{"formula": "GaAl5N5P", "sg": "P3m1", "case": "+3% biaxial strain in the (0001) plane, other dimensions held", "xc": "MGGAC", "average DOS within approximately ±0.4 eV of the Fermi level [states/eV per atom]": 0.025}